We ran DFT (PBE) on the (010) surface of Ga2AlP3 [Imm2] (5.8 Å film) and found that its mean nearest-neighbor separation is 2.359 angstrom, its vertical distance between the film's topmost and bottommost nuclei is 4.277 angstrom and its closest atom–atom distance is 2.343 angstrom.
We ran DFT (r2SCAN) on the (11-20) surface of Al3PAs2 [P3m1] (6.0 Å film) and found that its mean nearest-neighbor separation is 2.386 angstrom, its vertical distance between the film's topmost and bottommost nuclei is 4.457 angstrom and its closest atom–atom distance is 2.316 angstrom.
We ran DFT (PBEsol) on the (001) beryllium monoxide surface [P4<sub>2</sub>/mnm] (thickness t = 9.4 Å) and found that its mean nearest-neighbor separation is 1.585 angstrom, its vertical distance between the film's topmost and bottommost nuclei is 8.037 angstrom and its closest atom–atom distance is 1.557 angstrom.
We ran DFT (PBE) on the (11-20) Al2 Ca1 Si2 surface [P-3m1] (thickness t = 6.2 Å) and found that its mean nearest-neighbor separation is 2.592 angstrom, its vertical distance between the film's topmost and bottommost nuclei is 4.546 angstrom and its closest atom–atom distance is 2.465 angstrom.
We ran DFT (PBE) on the (11-20) N2 Ta1 V1 surface [P-6m2] (thickness t = 4.3 Å) and found that its mean nearest-neighbor separation is 2.013 angstrom, its vertical distance between the film's topmost and bottommost nuclei is 2.820 angstrom and its closest atom–atom distance is 1.939 angstrom.
We ran PBE+D3(BJ) on a sheet of I4 Pb1 Sn1 [P2/m] (3 monolayers) and found that its mean nearest-neighbor separation is 3.198 angstrom, its geometric thickness (center to center of the outermost atoms) is 17.78 angstrom and its average layer spacing d<sub>avg</sub> is 6.991 angstrom.
When the (11-20) surface of GeSi3C3Sn [P3m1] (8.3 Å film) is calculated with DFT-LDA, the mean nearest-neighbor separation is 1.934 angstrom, the vertical distance between the film's topmost and bottommost nuclei is 8.622 angstrom and the closest atom–atom distance is 1.742 angstrom.
When the (110) surface of beta-HgS [F-43m] (16.6 Å film) is calculated with DFT (PBEsol), the mean nearest-neighbor separation is 2.506 angstrom, the vertical distance between the film's topmost and bottommost nuclei is 14.94 angstrom and the closest atom–atom distance is 2.477 angstrom.
When the (11-20) copper indium selenide surface [R3m] (thickness t = 8.3 Å) is calculated with DFT (PBE), the mean nearest-neighbor separation is 2.462 angstrom, the vertical distance between the film's topmost and bottommost nuclei is 6.770 angstrom and the closest atom–atom distance is 2.348 angstrom.
We ran DFT (PBE) on the (110) surface of MnCo2Pd [P4mm] (7.8 Å film) and found that its mean nearest-neighbor separation is 2.451 angstrom, its vertical distance between the film's topmost and bottommost nuclei is 6.193 angstrom and its closest atom–atom distance is 2.287 angstrom.
We ran DFT (PBEsol) on the (10-10) indium metal surface [P6<sub>3</sub>/mmc] (thickness t = 5.8 Å) and found that its mean nearest-neighbor separation is 3.124 angstrom, its vertical distance between the film's topmost and bottommost nuclei is 3.073 angstrom and its closest atom–atom distance is 3.124 angstrom.
We ran DFT (r2SCAN) on the (0001) Hf1 Ni3 surface [R-3m] (thickness t = 12.7 Å) and found that its mean nearest-neighbor separation is 2.527 angstrom, its vertical distance between the film's topmost and bottommost nuclei is 10.62 angstrom and its closest atom–atom distance is 2.435 angstrom.